crystal & symmetry & case & theory & remark & ionization energy [eV] \\
\hline
BaScAuSe3 & P21/m & (010) surface, 6.1 Å film & DFT-LDA & - & 4.73 \\
alpha-TeO2 & P41212 & (100) surface, 12.1 Å film & r²SCAN & - & 6.02 \\
In8Te2Se3S3 & - & sheet & HSE & doubtful & 5.99 \\
K$_2$NaSbO$_4$ & I$\bar{4}$, no. 82 & (100) facet, 9.2 Å film & DFT-LDA & - & 5.98 \\
TaVMo$_2$O$_{11}$ & R3m, no. 160 & nanosheet, 1 layer & r2SCAN+rVV10 & doubtful & 9.10 \\
FrCuO & Cmcm, no. 63 & (100) facet, 15.2 Å film & DFT-LDA & - & 2.72 \\
La2SeF2Cl2 & R-3m & sheet, 1 layer & r2SCAN+rVV10 & - & 7.00 \\
Hf2ZrS4Se2 & Cm & sheet, 1 layer & HISS+SOC & - & 6.79 \\
KBiO2 & C2/c & (100) surface, 12.8 Å film & HSE & - & 5.75 \\
SnSSe & F$\bar{4}$3m, no. 216 & (110) facet, 9.4 Å film & DFT-LDA & - & 5.67 \\
RhTeCl & C2/m, no. 12 & nanosheet, 1 layer & optB88-vdW & - & 5.56 \\
CdMn$_2$Br$_6$ & P$\bar{3}$1m, no. 162 & nanosheet, 2 layers & BEEF-vdW & - & 6.48 \\